{"compound": "Heusler Ru2TiAl", "space_group": "Fm-3m", "system": "spin-orbit: if heavy", "method": "r²SCAN", "Allen–Dynes logarithmic average frequency [meV]": 22.4, "defect-free London length λ_L calculated with r2SCAN, including the spin-orbit correction if any [nm]": 50, "r2SCAN superconducting coherence length in the clean limit, including any spin-orbit correction [nm]": 195, "relative spread of the superconducting gap over the Fermi surface (r2SCAN, with any SOC correction) [%]": 56, "λ × mean-squared phonon energy from r2SCAN (SOC correction included, if any) [meV²]": 309}
{"compound": "PdBe2", "space_group": "P63/mmc", "system": "spin-orbit: if heavy", "method": "r²SCAN", "Allen–Dynes logarithmic average frequency [meV]": 25.9, "defect-free London length λ_L calculated with r2SCAN, including the spin-orbit correction if any [nm]": 43, "r2SCAN superconducting coherence length in the clean limit, including any spin-orbit correction [nm]": 2775, "λ × mean-squared phonon energy from r2SCAN (SOC correction included, if any) [meV²]": 633}